First-principles data

Compound	Space group	Theory	Magnetization M [μ_B/atom]
GaTi7F24	P-1	r2SCAN+U	0.22